Calculated properties

- HfN in F-43m: LDA (remark: doubtful: it includes the strain energy of another functional's geometry) E_f -1.8 eV atom⁻¹; vs measured: HfN (NaCl type, Fm-3m): formation enthalpy -369.4 kJ/mol
- SnSiO4 in #30: SCAN (remark: doubtful: it includes the strain energy of another functional's geometry) E_f -2.3 eV atom⁻¹
- Ba2ZrNbO6 in P4/mmm: PBEsol E_f -3.2 eV atom⁻¹
- Sr3VO4 in #221: vdW-DF-C09 E_f -2.6 eV atom⁻¹
- Hg4S3Se in #12: SevenNet-l3i5 (machine-learned potential) E_f 0.0 eV atom⁻¹
- Cd3HgZn2S6 in Cm: SCAN (remark: doubtful: it includes the strain energy of another functional's geometry) E_f -0.7 eV atom⁻¹
- Cu2InAlSe4 in #164: PBE E_f -0.4 eV atom⁻¹
- SrPbTi2O6 in #225: PBE (remark: doubtful: it includes the strain energy of another functional's geometry) E_f -2.7 eV atom⁻¹